First-principles data

Task: estimate the r2SCAN+rVV10 result for tetragonal Cu₆TiNbTe₈ (space group No. 115).
Answer: spectral reflectance R(λ) at 450 nm 34 %, spectral reflectance R(λ) at 550 nm 44 %, spectral reflectance R(λ) at 633 nm 40 % and spectral reflectance R(λ) at 650 nm 39 %

Task: estimate the r2SCAN result for orthorhombic PdPt₄ (space group No. 71).
Answer: average partial charge on palladium by Bader partitioning 0.15 e and average partial charge on platinum by Bader partitioning -0.04 e

Task: estimate the HSE06 result for trigonal RbZnRuCl₆ (space group No. 149).
Answer: calculated band gap E_g 2.05 eV

Task: estimate the r2SCAN result for monoclinic Y₂PtGa₂ (space group No. 12).
Answer: spectral reflectance R(λ) at 450 nm 41 %, spectral reflectance R(λ) at 550 nm 45 %, spectral reflectance R(λ) at 633 nm 55 % and spectral reflectance R(λ) at 650 nm 56 %